First-principles data

Formula & Symmetry & System & Functional & Remark & Result \\
\hline
solid Pd(C12H28NP2Te2)2 (C12H28NP2Te2 has SMILES CC(C)P(=[Te])(N=P([Te-])(C(C)C)C(C)C)C(C)C) & - & molecular solid crystallizing in P$\bar{1}$, primitive cell containing 1 formula unit & rev-vdW-DF2 & this method missed its lab check on differences between like compounds; this functional's sublimation energies depend on the pseudopotentials & sublimation enthalpy at 298 K 226.3 kJ/mol \\
amorphous Si$_{44}$O$_{66}$ (SiOₓ, x = 1.5) & - & reaction Si-O + HCl → Si-Cl + H-O of one molecule with one Si-O bond, at the bond with the lowest TS energy found & r2SCAN+rVV10 & barely checked against measurements; the glass is a bond-switching model; probably about 0.2 eV too low, to judge by coupled cluster on molecules & activation barrier (from the molecule's lowest state beside the bond) 0.66 eV \\
α-quartz SiO2 & P3221 & Zr on Si's site next to a vacancy of O, net spin 1 μB at charge +1 and 0 μB at charge 0 & HSE & one charge is never the lowest (negative U); such values missed their lab check & emission width at 0 K (electron capture at charge +1) 0.71 eV; emission width at 0 K (hole capture at charge 0) 0.67 eV \\
H/Si(100)-(2×1) with H-Si-Si-H dimers & - & etch step H2O2(g) → H2O (near the surface, with no covalent bond to it) + O (on the site's neighbour Si and a further Si), with the surface's Si-Si and As-Si parted (the first reaction of H2O2 near the Si-Si back bond of (*Si)2(*SiH)SiH; doped with As; As in place of a subsurface Si, two bonds from the site), computational cell spanning 1.18 nm² in the surface plane & HSE06-D3(BJ)//r2SCAN+rVV10 & not checked against measurements; a state is metallic, and so sensitive to the k-mesh; for very heavy doping, and the dopant's effect is uncertain by about 0.1 eV; its electronic state is in doubt & reaction energy (from the separated reactants to the product) -3.94 eV \\
Int2 (In(OH)$_{2}$(H$_{2}$O)-AsH$_{2}$ + HF, In–As cleavage, InAs cluster model, aq.) & - & 2 further explicit waters, etchant at 1 mol/L, a path on which the metal first binds the new group; at this point: with the bond whole and a new group other than water on the metal & B3LYP-D4/C-PCM & - & In-As distance (bond to the leaving group) 2.802 Å; In-F distance (new bond) 2.102 Å; angle between the new bond and the bond to the leaving group 95 degrees \\
In-Zn-O in the amorphous phase (In:Zn at. ratio 1:1) & - & O atom (bonded to 2 In and 2 Zn at 1.98 to 2.31 Å), sample 5, generated by quenching, no defect introduced & LAK on r2SCAN geometries & such values missed their lab check; a learned potential made the glass & quadrupole coupling C_Q of ¹⁷O 1.54 MHz \\
Sn-for-Nb substitution in amorphous Ni$_{60}$Nb$_{40}$ & - & site-averaged & PBEsol on r2SCAN geometries & the same calculation in r2SCAN missed its lab check; a learned potential made the glass; only 1 site gave a value; sites were chosen for an easy hop of the host's atom & activation energy of the vacancy hop relative to Nb's own (barrier difference less binding) -0.39 eV \\
Rh at the Σ13 (510)[001] symmetric tilt grain boundary in bcc Mo & - & one segregated atom for every 0.76 nm² of boundary & r²SCAN & not checked against measurements & free-surface segregation energy from a substitutional site in bulk Mo (negative if bound) (solute at its most stable site on either fracture surface) -1.83 eV \\